DFT results

According to DFT-PBEsol, Cr2PbO5 [P21/m, monoclinic] (remark: not the ground state) has a mean distance from the Pb site to its 8 nearest neighbours of 2.657 Å. At the DFT-r2SCAN level, IrAg2PbF8 [P2/m, monoclinic] shows a mean distance from the Pb site to its 8 nearest neighbours of 2.573 Å.